First-principles data

[DD-PBE0 on HSE06 geometries] AlN, Si–O defect pair (Si_{Al}–O_{N}), charge -1, spin 1/2, about Cs symmetry, nucleus: Al with 4 N at 1.88 to 1.90 Å, 3.26 Å from the atom with the most spin, mean of 2 alike (remark: the isotropic part lacks core polarization): ²⁷Al isotropic hyperfine coupling constant = 24.3 MHz, ²⁷Al dipolar hyperfine coupling b (A∥ = a_iso + 2b) = 1.70 MHz